Calculated properties

crystal; system; functional; remark; result
gas-phase formation of Co(SiH3)Cl and SiH3Cl from CoCl2 and Si2H6 by silylation; -; r²SCAN-D4//ωB97X-D3(BJ); not checked against measurements; ΔH_rxn at 298 K 63.1 kJ/mol
gas-phase ligand-exchange reaction Sn(CH3)4 + BH3 → SnH(CH3)3 + BH2CH3; -; ωB97M-V//ωB97X-D3(BJ); not checked against measurements; "ΔH_rxn at 298 K -31.7 kJ/mol; Gibbs free energy of reaction at 100 °C and 1 bar -42.4 kJ/mol; Gibbs free energy of reaction at 200 °C and 1 bar -45.5 kJ/mol; Gibbs free energy of reaction at 300 °C and 1 bar -48.6 kJ/mol; Gibbs free energy of reaction at 400 °C and 1 bar -51.7 kJ/mol"
the gas-phase ligand exchange Ti(N(CH3)2)2Cl2 + Zn(C2H5)2 → Ti(N(CH3)2)2(C2H5)Cl + Zn(C2H5)Cl; -; PBE0-D3(BJ)//ωB97X-D3(BJ); not checked against measurements; ΔH_rxn at 298 K 26.4 kJ/mol
gas-phase proton-transfer reaction AlH(CH3)2 + PH3 → AlH(CH3)(PH2) + CH4; -; ωB97M-V//ωB97X-D3(BJ); -; "ΔH_rxn at 298 K -45.4 kJ/mol; Gibbs free energy of reaction at 100 °C and 1 bar -42.8 kJ/mol; Gibbs free energy of reaction at 200 °C and 1 bar -42.4 kJ/mol; Gibbs free energy of reaction at 300 °C and 1 bar -42.1 kJ/mol; Gibbs free energy of reaction at 400 °C and 1 bar -41.8 kJ/mol"
gas-phase proton-transfer reaction Ga(CH3)2Cl + HCl → Ga(CH3)Cl2 + CH4; -; PBE0-D3(BJ)//ωB97X-D3(BJ); -; ΔH_rxn at 298 K -124.5 kJ/mol
gas-phase ligand-exchange reaction MoO2Cl2 + GeH4 → MoH(O)2Cl + GeH3Cl; -; PBE0-D3(BJ)//ωB97X-D3(BJ); not checked against measurements; ΔH_rxn at 298 K 64.7 kJ/mol
gas-phase ligand-exchange reaction VOCl3 + AlH(CH3)2 → VH(O)Cl2 + Al(CH3)2Cl; -; PW6B95-D3(BJ)//ωB97X-D3(BJ); not checked against measurements; ΔH_rxn at 298 K -38.5 kJ/mol
gas-phase proton-transfer reaction Zr(CH3O)2Cl2 + CH3OH → Zr(CH3O)3Cl + HCl; -; PBE0-D3(BJ)//ωB97X-D3(BJ); the same calculation in ωB97M-V missed its lab check on transition metals' reaction enthalpies; ΔH_rxn at 298 K 27.1 kJ/mol
the gas-phase oxidative addition Mo(C6H6)(CO)2 + H2O → MoH(C6H6)(OH)(CO)2; -; r²SCAN-D4//ωB97X-D3(BJ); "the same calculation in ωB97M-V missed its lab check on transition metals' reaction enthalpies; the path may end in a higher isomer of the product"; ΔH_rxn at 298 K -58.9 kJ/mol
gas-phase ligand-exchange reaction Ga(CH3)3 + SiF4 → Ga(CH3)2F + SiF3CH3; -; ωB97M-V//ωB97X-D3(BJ); not checked against measurements; "ΔH_rxn at 298 K -2.7 kJ/mol; Gibbs free energy of reaction at 100 °C and 1 bar -10.0 kJ/mol; Gibbs free energy of reaction at 200 °C and 1 bar -12.3 kJ/mol; Gibbs free energy of reaction at 300 °C and 1 bar -14.7 kJ/mol; Gibbs free energy of reaction at 400 °C and 1 bar -17.1 kJ/mol"
gas-phase H2S activation by Ru(CO)3 through oxidative addition to yield RuH(SH)(CO)3; -; r²SCAN-D4//ωB97X-D3(BJ); the same calculation in ωB97M-V missed its lab check on transition metals' reaction enthalpies; ΔH_rxn at 298 K -201.4 kJ/mol
gas-phase oxidative addition Rh(hfac)(CO) + CH3OH → RhH(CH3O)(hfac)(CO), hfac = 1,1,1,5,5,5-hexafluoropentane-2,4-dionate; hfac: hexafluoroacetylacetonate; PBE0-D3(BJ)//ωB97X-D3(BJ); the same calculation in ωB97M-V missed its lab check on transition metals' reaction enthalpies; ΔH_rxn at 298 K -28.1 kJ/mol
gas-phase ligand-exchange reaction TaH2Cl3 + AlH3 → TaH3Cl2 + AlH2Cl; -; CCSD(T)//ωB97X-D3(BJ); not checked against measurements; ΔH_rxn at 298 K -17.4 kJ/mol
gas-phase proton-transfer reaction Mo(CH2CHCH2)4 + HCOOH → Mo(CH2CHCH2)3(HCOO) + CH3CHCH2; -; PW6B95-D3(BJ)//ωB97X-D3(BJ); the same calculation in ωB97M-V missed its lab check on transition metals' reaction enthalpies; ΔH_rxn at 298 K -85.0 kJ/mol
the gas-phase ligand exchange Cu(acac)2 + SiCl4 → Cu(acac)Cl + SiCl3OC(CH3)(CHC(CH3)(O)); acac: acetylacetonate; PW6B95-D3(BJ)//ωB97X-D3(BJ); not checked against measurements; ΔH_rxn at 298 K 33.3 kJ/mol
the gas-phase protolysis Mo(CH2CHCH2)4 + HI → Mo(CH2CHCH2)3I + CH3CHCH2; -; r²SCAN-D4//ωB97X-D3(BJ); the same calculation in ωB97M-V missed its lab check on transition metals' reaction enthalpies; ΔH_rxn at 298 K -76.5 kJ/mol
gas-phase formation of SiCl3SiF3 and HF from SiF4 and SiHCl3 by silylation; -; CCSD(T)//ωB97X-D3(BJ); not checked against measurements; ΔH_rxn at 298 K 173.1 kJ/mol
the gas-phase oxidative addition Ru(PhEt) + PH3 → RuH(PhEt)(PH2); PhEt: ethylbenzene; ωB97M-V//ωB97X-D3(BJ) (ωB97X-V for some structures); this method missed its lab check on transition metals' reaction enthalpies; "ΔH_rxn at 298 K -205.6 kJ/mol; Gibbs free energy of reaction at 100 °C and 1 bar -142.8 kJ/mol; Gibbs free energy of reaction at 200 °C and 1 bar -125.7 kJ/mol; Gibbs free energy of reaction at 300 °C and 1 bar -108.7 kJ/mol; Gibbs free energy of reaction at 400 °C and 1 bar -91.9 kJ/mol"
gas-phase ligand-exchange reaction WOF4 + In(CH3)3 → WO(CH3)F3 + In(CH3)2F; -; ωB97M-V//ωB97X-D3(BJ); not checked against measurements; "ΔH_rxn at 298 K 16.0 kJ/mol; Gibbs free energy of reaction at 100 °C and 1 bar 14.2 kJ/mol; Gibbs free energy of reaction at 200 °C and 1 bar 13.2 kJ/mol; Gibbs free energy of reaction at 300 °C and 1 bar 12.1 kJ/mol; Gibbs free energy of reaction at 400 °C and 1 bar 10.9 kJ/mol"
gas-phase reaction Hf(MeCp)2(CH3)2 + Si(OH)2(OSiH3)2 → Hf(OSi(OH)(OSiH3)2)(MeCp)2(CH3) + CH4; "second reactant: a molecular model of a geminal silanol; surface modeled: silica"; PW6B95-D3(BJ)//ωB97X-D3(BJ); not checked against measurements; ΔH_rxn at 298 K -222.2 kJ/mol
gas-phase CH4 activation by Co(CH2CHCH2)(CO)2 through oxidative addition to yield CoH(CH2CHCH2)(CH3)(CO)2; -; ωB97M-V//ωB97X-D3(BJ); "this method missed its lab check on transition metals' reaction enthalpies; a species has a lower, rearranged form; the path may end in a higher isomer of the product"; "ΔH_rxn at 298 K 106.2 kJ/mol; Gibbs free energy of reaction at 100 °C and 1 bar 160.4 kJ/mol; Gibbs free energy of reaction at 200 °C and 1 bar 174.9 kJ/mol; Gibbs free energy of reaction at 300 °C and 1 bar 189.2 kJ/mol; Gibbs free energy of reaction at 400 °C and 1 bar 203.2 kJ/mol"
gas-phase PH3 activation by Ru(CO)3 through oxidative addition to yield RuH(PH2)(CO)3; -; ωB97M-V//ωB97X-D3(BJ); this method missed its lab check on transition metals' reaction enthalpies; "ΔH_rxn at 298 K -168.4 kJ/mol; Gibbs free energy of reaction at 100 °C and 1 bar -109.1 kJ/mol; Gibbs free energy of reaction at 200 °C and 1 bar -93.1 kJ/mol; Gibbs free energy of reaction at 300 °C and 1 bar -77.2 kJ/mol; Gibbs free energy of reaction at 400 °C and 1 bar -61.6 kJ/mol"
the gas-phase ligand exchange WH2(O)F2 + AlH3 → WH3(O)F + AlH2F; -; PW6B95-D3(BJ)//ωB97X-D3(BJ); not checked against measurements; ΔH_rxn at 298 K -95.6 kJ/mol
gas-phase reaction CH3C(CH3)NCHCH2 → CH3C(CH2)NCHCH2 + H; -; CCSD(T)//PBE0-D3(BJ); not checked against measurements; enthalpy of reaction at 298 K 359.7 kJ/mol
gas-phase proton-transfer reaction Ga(C2H5)2(OH) + H2O → Ga(C2H5)(OH)2 + C2H6; -; r²SCAN-D4//ωB97X-D3(BJ); -; ΔH_rxn at 298 K -87.1 kJ/mol
gas-phase oxidative addition CuCp + CH3OH → CuH(CH3O)Cp; -; ωB97M-V//ωB97X-D3(BJ); "this method missed its lab check on transition metals' reaction enthalpies; a species has a lower, rearranged form"; "ΔH_rxn at 298 K 82.2 kJ/mol; Gibbs free energy of reaction at 100 °C and 1 bar 136.2 kJ/mol; Gibbs free energy of reaction at 200 °C and 1 bar 151.3 kJ/mol; Gibbs free energy of reaction at 300 °C and 1 bar 166.2 kJ/mol; Gibbs free energy of reaction at 400 °C and 1 bar 181.0 kJ/mol"
gas-phase reaction cyclo[CH2CH2CHCHCHCHCHCH] → cyclo[CCHCH2CHCHCHCHCH] + H2; -; optB88-vdW//PBE0-D3(BJ); "not checked against measurements; a species has a lower, rearranged form"; enthalpy of reaction at 298 K 92.4 kJ/mol
gas-phase addition Mo((CH3)3CN)2(N(CH3)2)2 + HCl → Mo((CH3)3CNH)((CH3)3CN)(N(CH3)2)2Cl; -; r²SCAN-D4//ωB97X-D3(BJ); not checked against measurements; ΔH_rxn at 298 K -88.9 kJ/mol
gas-phase H2S activation by NiCl2 through oxidative addition to yield NiH(SH)Cl2; -; ωB97M-V//ωB97X-D3(BJ); "this method missed its lab check on transition metals' reaction enthalpies; spin-contaminated; a species has a lower, rearranged form"; "ΔH_rxn at 298 K 186.8 kJ/mol; Gibbs free energy of reaction at 100 °C and 1 bar 233.3 kJ/mol; Gibbs free energy of reaction at 200 °C and 1 bar 245.5 kJ/mol; Gibbs free energy of reaction at 300 °C and 1 bar 257.5 kJ/mol; Gibbs free energy of reaction at 400 °C and 1 bar 269.2 kJ/mol"
bimolecular gas-phase insertion step SiCl2 + NiCl2 → Ni(SiCl3)Cl; -; PBE0-D3(BJ)//ωB97X-D3(BJ); "the same calculation in ωB97M-V missed its lab check on transition metals' reaction enthalpies; an atom bridges the metal and another atom in the product"; ΔH_rxn at 298 K -138.2 kJ/mol
gas-phase ligand-exchange reaction Hf(CH3)Cl3 + Al(CH3)3 → Hf(CH3)2Cl2 + Al(CH3)2Cl; -; PW6B95-D3(BJ)//ωB97X-D3(BJ); not checked against measurements; ΔH_rxn at 298 K 25.3 kJ/mol
the gas-phase ligand exchange MoBr4 + SiCl4 → MoBr3Cl + SiBrCl3; -; PBE0-D3(BJ)//ωB97X-D3(BJ); not checked against measurements; ΔH_rxn at 298 K 13.7 kJ/mol